Fr9Bi2Sb (Immm), -0.75% biaxial strain in the (010) plane | HSE06 hybrid DFT | longest Fr bond length in the first coordination shell 4.984 Å | relative change in the (010) interplanar spacing 1.202 %